{"formula": "diamond cubic Si", "sg": "Fd-3m", "case": "B on Si's site next to S on Si's site, charge 0, spin 1/2, about C3v symmetry, nucleus: Si with 4 Si at 2.36 Å, 9.33 Å from the atom with the most spin, mean of 3 alike", "xc": "DD-PBE0 on HSE06 geometries", "remark": "probably depends on the cell's size", "atomic spin population (Voronoi partitioning) [electrons]": 0.004}
{"formula": "monoclinic HfO2", "case": "Ni_Hf, charge 0, spin 1, about C1 symmetry, nucleus: Hf with 7 O at 2.04 to 2.25 Å, 3.82 Å from the atom with the most spin", "xc": "DD-PBE0 on HSE06 geometries", "remark": "the ground state is unsure", "atomic spin population (Voronoi partitioning) [electrons]": -0.011}
{"formula": "β-Si3N4", "case": "C_Si–C_Si, charge +1, spin 1/2, about Cs symmetry, nucleus: N with 1 C at 1.53 Å and 2 Si at 1.76 to 1.77 Å, 2.41 Å from the atom with the most spin, mean of 2 alike", "xc": "r2SCAN on HSE06 geometries", "atomic spin population (Voronoi partitioning) [electrons]": 0.039}
{"formula": "4H-SiC", "case": "Vac_C–B_C, 4H polytype, charge 0, spin 1/2, on the quasi-cubic site of C and the quasi-cubic site of C, about C1 symmetry, nucleus: Si with 3 C at 1.86 to 1.92 Å, 3.01 Å from the atom with the most spin", "xc": "DFT-HSE06", "atomic spin population (Voronoi partitioning) [electrons]": 0.100, "s-orbital spin population in the atom's PAW sphere [electrons]": 0.006, "p-projected spin magnetization within the atom's PAW sphere [electrons]": 0.024, "integrated d spin density inside the atomic PAW sphere [electrons]": 0.008}
{"formula": "low quartz (SiO2)", "case": "C_O–As_Si, charge 0, spin 1/2, about C1 symmetry, nucleus: Si with 4 O at 1.60 to 1.64 Å, 2.81 Å from the atom with the most spin", "xc": "PBEsol on HSE06 geometries", "atomic spin population (Voronoi partitioning) [electrons]": 0.016}